compound & symmetry & system & method & surface energy σ [J/m²] \\
\hline
Au$_4$Ti & No. 87 & (110) slab, 13.7 Å film & r²SCAN & 1.27 \\